DFT results

According to EAM (force field), Co2AgAu (P-6m2) (+0.75% axial strain in the [1-100] direction) has a volume per atom of 14.2 Å^3/atom.

At the DFT-PBE level, Sc4Fe2InAl (Pmmm) shows a density of states N(E) averaged over approximately E_F ± 0.2 eV of 0.374 states/eV per atom.

According to DFT (LDA), BaSrTiSnO6 (Pmmm) has a harmonic mean of the directional hole effective masses of 1.049 m_e.

According to rSCAN, Li6AsO5Cl (F-43m) (ε_biax = +2.25% in the (001) plane) has a volume per atom of 11.7 Å^3/atom.

According to DFT-PBEsol, Fe2GeS4 (Fd-3m) (+1.6% biaxial strain parallel to (001), zero out-of-plane strain) (remark: doubtful) has a total energy per atom referenced to zero strain of 5.561 meV/atom.

At the PET-OMAD-S (machine-learned potential) level, ordered Sn0.2Si0.8C (P3m1) shows a ΔE_f of 0.04 eV/atom.

At the DFT-PBE level, ScNi2Cu4 (Pnma) shows a net magnetic moment μ of 0.00 μB per atom.

At the PW91 level, CsRbCd2F6 (Fm-3m) (+2% uniaxial strain along [111]) shows a total energy per atom referenced to zero strain of 1.060 meV/atom and a tension-positive uniaxial stress of 1.014 GPa.

At the DFT-PBEsol level, GaAl3As4 (Cm) (Cm order with 42% unlike pairs) shows a volume per atom of 22.9 Å^3/atom.

According to mBJ, ordered In0.5Ga0.5Se (I222) has a calculated minimum direct energy gap of 0.376 eV.

According to GFN1-xTB (tight binding), 2H-SiC (P63mc) has an energy per atom referenced to the R3m structure of 23.85 meV/atom.

At the CHGNet 0.3.0 (machine-learned potential) level, Sc2In2Al3N7 (R3m) (-1% biaxial strain in the (0001) plane) shows a total energy per atom referenced to zero strain of 2.518 meV/atom and a mean biaxial stress (tension positive) of -3.718 GPa.

According to rev-vdW-DF2, InFePI (P4mm) has a density of states N(E) averaged over approximately E_F ± 0.2 eV of 0.840 states/eV per atom, a mean Fermi velocity ⟨v_F⟩ of 3.461 10⁵ m/s, a spin polarization ratio near the Fermi energy of -20.29 % and a largest single-site spin moment (m_max) of 1.513 μ_B.

At the vdW-DF-cx level, CoPtPdNi (Pmmm) shows a calculated band gap of 0.00 eV.

According to DFT-r2SCAN, Ta3V2N5 (Amm2) has a ΔE_f of -1.29 eV/atom.

At the PW91 level, La2NiMnS6 (Fm-3m) shows a net magnetic moment μ of 0.34 μB per atom.